At the r²SCAN level, an O atom (bonded to 4 In; 3.99 Å from the defect) at an O vacancy (charge +2; the missing O was bonded to 4 In; nearest metals In at 2.1 Å, In at 2.2 Å, In at 2.5 Å, In at 2.7 Å and In at 3.0 Å) in amorphous mixed oxide of indium, gallium and zinc in the atomic proportions 10:1:1 (remark: not checked against measurements; a learned potential made the glass; includes a lasting rearrangement of the glass; without the cell's charged background, about 0.2 eV higher per unit of positive charge; with the core hole its sign may differ) shows an initial-state oxygen 1s core-electron binding energy minus its mean value in the film without defects of -0.33 eV and an initial-state ΔBE(O 1s) vs. the same atom without the defect of 0.08 eV.
According to harmonic transition-state theory on RPBE//rev-vdW-DF2, *HCOOH → *CHOH + *O on CH2CHCH2*-precovered Ir(111), 2.9 CH2CHCH2* nm⁻² (1.03 nm² cell) (remark: the reactant is unbound in this method, so this means little) has a log10 k_f(200 °C) in s⁻¹ of -2.0, a log10 k_f(300 °C) in s⁻¹ of 0.4 and a log10 k_f(400 °C) in s⁻¹ of 2.1.
According to transition-state theory on RPBE, a single Ge adatom on Ni(111) (remark: the same calculation in r2SCAN+rVV10 missed its lab check on barriers) has a k_hop per path along the easiest direction (T = 25 °C) of 6.1e+10 s⁻¹.
According to r2SCAN+rVV10, tetragonal (P42/nmc) HfO2 co-doped with 3.12 at.% Ba and 3.12 at.% W (cation basis) (stress-free, one quasi-random Hf30BaWO64 cell) (remark: the tetragonal cell is distorted, and is tetragonal only on average) has a crystal density of 10.320 g/cc and an effective polar vibrational mode frequency of 225 1/cm.
According to HSE06, the Si_Hf–Si_Hf pair in monoclinic hafnium oxide (net spin 1 μB at charge -1 and 0 μB at charge -2) (remark: one charge is never the lowest (negative U); such barriers missed their lab check, and real ones can be far lower) has a classical electron capture barrier at charge -1 from the configuration coordinate diagram of 0.01 eV and a Marcus activation energy for electron capture by the defect in charge state -1 of 0.01 eV.
At the PBEsol on r2SCAN geometries level, Ca in solid solution in trinickel silicide (Pm-3m) (rich limits set by the pure elements or spontaneous vacancies, ignoring other compounds) (remark: the same calculation in r2SCAN missed its lab check; this route is in doubt) shows an equilibrium activation energy for diffusion by the Ni vacancy mechanism, relative to its most stable site (Ni-rich limit) of 4.13 eV and an activation energy for Ni-vacancy-mediated diffusion at equilibrium under Si-rich conditions, referenced to the most stable site of 1.66 eV.
At the HSE06 on r2SCAN geometries level, an O atom (bonded to 3 Ga at 1.91 to 2.05 Å) in amorphous gallium zinc oxide with an atomic Ga:Zn ratio of 5:1 (defect-free, quenched sample 4) (remark: such values missed their lab check; a learned potential made the glass) shows a NQCC C_Q for ¹⁷O of 4.59 MHz.
At the HSEsol level, the Mg_Al–Zr_Al pair in wurtzite aluminum nitride (P63mc) (in its lowest form at each charge) (remark: not checked against measurements) shows an ε(1-/0) − E_v of 5.04 eV, a ∂(ε(0/-1) − E_VBM)/∂P of 9 meV/GPa and a pressure coefficient of the (0/-1) transition level relative to the conduction band, as depth below the CBM of 34 meV/GPa.
According to r2SCAN+rVV10, the reaction O-AlMe(OH)* + H2O → O-Al(OH)2* + CH4 (co-reactant's ligand exchange; following O-H* + AlMe3 → O-AlMe2* + CH4 and then O-AlMe2* + H2O → O-AlMe(OH)* + CH4; the grafted Al is bonded to one O and one OH of the surface) on α-cristobalite SiO2(101) slab with 4.9 single Si–OH groups per square nanometer of surface (1.63 nm² cell) (remark: charges from the smooth valence density) has a transition-state Bader charge of the reacting aluminum atom of 2.46 e and a transition-state Bader charge of the reacting carbon atom of -0.74 e.
According to r2SCAN ΔSCF on r2SCAN+rVV10 geometries, a Hf atom (bonded to 4 N, and to O of the surface) of intact adsorbed Hf(NEt2)4 on amorphous Al2O3 with 7.2 OH per nm² (coverage 0.45 per nm²) (remark: not checked against measurements; one small patch, and a learned potential made the glass; the surface is metastable, as it has a lower form; at best metastable, as a reacted form is lower; less sure for a transition metal in a compound) has a core-level Hf 4f7/2 binding-energy shift (relative to Hf bonded to 4 N in gaseous Hf(NEt2)4) of -0.52 eV, an initial-state part of the Hf 4f7/2 shift (relative to Hf bonded to 4 N in gaseous Hf(NEt2)4) of 0.05 eV and a final-state (screening) part of the Hf 4f7/2 shift (relative to Hf bonded to 4 N in gaseous Hf(NEt2)4) of -0.57 eV.
According to rev-vdW-DF2, the band of the O-H stretch of hydrogen-bonded OH bonded to Ga and In (one mode per cell) at the reacting site before the step O-H* + MoO2Cl2 → O-MoO2Cl* + HCl on amorphous InGaZnO4 with 6.9 OH/nm² (1.2 nm² cell) (remark: one small patch, and a learned potential made the glass) has a mean bond distance of the stretching bonds of 0.995 Å.
According to HSE06, the Si_C–Ti_Si pair in 4H-silicon carbide (4H polytype, charge +3, spin 1/2, on the quasi-cubic site of C and the quasi-cubic site of Si, about Cs symmetry, nucleus: Si with 4 C at 1.85 to 1.92 Å, 2.81 Å from the atom with the most spin, mean of 2 alike) (remark: the ground state is unsure) has a N↑ − N↓ in the atom's Voronoi cell of 0.002 electrons and a s contribution to the site's PAW-sphere spin magnetisation of 0.001 electrons.
At the HSE06 ΔSCF on r2SCAN+rVV10 geometries level, a surface In atom (bonded to 5 O; 0.9 Å below the adsorbate-free surface's top heavy atom) beside intact adsorbed MoF6 on (111)-oriented bixbyite In2O3 with a bare surface (coverage 0.56 per nm²) (remark: its lab check passed, but had no case like this; partly dissociated, with a bond stretched by over 18%; at best metastable, as a reacted form is lower; a bond of the surface opens) shows a XPS chemical shift of In 3d5/2 from the substrate component of 0.07 eV.
According to r2SCAN+rVV10, one Ne atom in Y2Si2O7 (amorphous) (at one cell's bottleneck, in a ring of 3 Y, 2 Si and 5 O atoms, centred 1.42 Å from the nearest atom of the undisturbed glass, closest contact Ne to O 2.32 Å) (remark: a learned potential made the glass; bonds of the glass change) has a hop distance over the barrier of 3.8 Å, a greatest start-to-end displacement of an atom of the glass matrix in the activated hop of 0.3 Å, an E_m of that single hop from its higher-energy site (coarser settings) of 0.64 eV and a hopping barrier for that one jump from its deeper minimum, using coarser settings of 0.79 eV.
At the rev-vdW-DF2 level, Al(MeCp)(CH3)2 adsorbed on Al-terminated D023-ZrAl3(110) (remark: some starts fell apart, so it may be short-lived) shows a ΔE_ZPE,ads of 0 eV, a net charge of the adsorbed species by Bader analysis of -1.16 e, a work function shift on adsorption at 1 adsorbate per 1.47 nm² of -0.57 eV and a largest harmonic frequency of the adsorbed species of 3123 1/cm.
At the BEEF-vdW on rev-vdW-DF2 geometries level, an ordered monolayer of the sulfonic acid C6H6O3S (R-SO3H → RSO3* + ½ H2, R = phenyl) on bare Rh(111) substrate (4.02 molecules per nm², 2 per cell) (remark: this kind of calculation missed its lab check; such changes were mostly too negative) shows a work function change upon coating of -2.44 eV.
At the HSE06 level, C on N's site next to a vacancy of B in BN (F-43m) (charge 0, spin 1, about C3v symmetry, nucleus: B with 4 N at 1.53 to 1.58 Å, 1.53 Å from the atom with the most spin, mean of 3 alike) (remark: in a test radical the isotropic part was over 25% off the all-electron value) shows an isotropic ¹¹B hyperfine coupling constant of -8.22 MHz and a b(¹¹B) (A∥ = a + 2b) of 1.19 MHz.
At the PBEsol ΔSCF on r2SCAN+rVV10 geometries level, a C atom (bonded to 3 H and C) of intact adsorbed BuNH2 on hydroxylated monoclinic ZrO2(-111) surface (4.5 bridging OH/nm²) (coverage 0.75 per nm²) (remark: not checked against measurements; a bond of the surface opens) shows a core-level C 1s binding-energy shift (relative to C bonded to 3 H and C in gaseous BuNH2) of -1.14 eV.
At the HISS level, Ge on Si's site next to N on Si's site in diamond cubic Si (Fd-3m) (net spin 1 μB at charge 0 and 0 μB at charge -1) (remark: such values missed their lab check) shows a lattice relaxation energy in charge state 0, starting from the relaxed structure of charge state -1 of 0.34 eV, a Huang-Rhys parameter for charge state 0, from the relaxed geometry of charge state -1 of 19, an effective vibrational energy ħΩ of the charge 0 state along the 0/-1 configuration coordinate of 18 meV, a lattice relaxation energy in charge state -1, starting from the relaxed structure of charge state 0 of 0.25 eV, a Huang-Rhys parameter for charge state -1, from the relaxed geometry of charge state 0 of 14 and an effective vibrational energy ħΩ of the charge -1 state along the 0/-1 configuration coordinate of 17 meV.
According to r2SCAN + transition-state theory with a kT/h prefactor, a Si dangling bond (backed by three Si) near the interface of Al2O3 on Si(001) (0.5 Å into the Si from interface 2, the lower (001) face of Si against Al2O3, total charge 0, reaction: Si-H → H in one of that atom's back bonds) (remark: one path at one site in one model; the same calculation in HSE06 missed its lab check) has a log10 k_f (k_f in s⁻¹, ZPE-corrected) at 125 °C of -6.8, a log10 k_f (k_f in s⁻¹, ZPE-corrected) at 400 °C of 1.5, a zero-point-corrected log10 of the reverse reaction rate in s⁻¹ at 125 °C of 9.8 and a zero-point-corrected log10 of the reverse reaction rate in s⁻¹ at 400 °C of 11.3.
According to HSE06, the Pd_Ga defect in β-gallium oxide (charge -1, spin 1, on the Ga site with 6 O at a mean 2.00 Å, about Cs symmetry, nucleus: O with 2 Ga at 1.80 to 1.89 Å and 1 Pd at 2.16 Å, 2.16 Å from the atom with the most spin, mean of 2 alike) has an isotropic part of the ¹⁷O hyperfine tensor of -35.8 MHz, a ¹⁷O anisotropic HFCC A_aniso (A∥ = A_iso + 2A_aniso) of -8.97 MHz, a C_Q(¹⁷O) of 4.47 MHz, an asymmetry of the EFG tensor of 0.87, a N↑ − N↓ in the atom's Voronoi cell of 0.101 electrons and a s contribution to the site's PAW-sphere spin magnetisation of 0.009 electrons.
At the r2SCAN+rVV10 level, an N atom (bonded to 2 H and C, and to Ru of the surface; donating an H bond to O) of intact adsorbed (3-aminopropyl)triethoxysilane on H/Ru(0001) (1 ML, fcc hollow) (coverage 0.63 per nm²) (remark: at best metastable, as a reacted form is lower) shows a length of the N–H bond of 1.02 Å, a length of the N–C bond of 1.48 Å, a r(N_ads–Ru_surf) of 2.33 Å, a H···O hydrogen-bond length (as donor) of 2.03 Å and a height above the topmost non-hydrogen atom of the adsorbate-free surface of 2.5 Å.
At the r²SCAN level, an O atom (bonded to 4 Zn; to 1 Ga and 3 Zn without the defect; 3.79 Å from the defect) at interstitial H (charge +1; as a hydroxyl; nearest metals Zn at 2.5 Å, Zn at 2.6 Å, In at 2.8 Å, In at 2.8 Å and In at 3.2 Å) in amorphous In-Ga-Zn oxide (In:Ga:Zn = 2:1:2) (remark: not checked against measurements; a learned potential made the glass; includes a lasting rearrangement of the glass; without the cell's charged background, about 0.2 eV higher per unit of positive charge; with the core hole its sign may differ) shows an initial-state oxygen 1s core-electron binding energy minus its mean value in the film without defects of 0.09 eV and an initial-state ΔBE(O 1s) vs. the same atom without the defect of 0.45 eV.
At the HSE06 on r2SCAN+rVV10 geometries level, 2H-MoTe2 (P63/mmc) substitutionally doped with selenium to 5.4×10²⁰ cm⁻³ (2.08% of the tellurium sites) (bulk layered crystal, periodic array of neutral dopants, at the undoped r2SCAN+rVV10 lattice, no spin-orbit coupling) (remark: not checked against measurements) shows a number of free charge carriers in the host bands per impurity atom of 0.00, a calculated undoped host band gap of 1.180 eV and an energy separation of filled and empty bands in the doped crystal at the calculated k-points of 1.184 eV.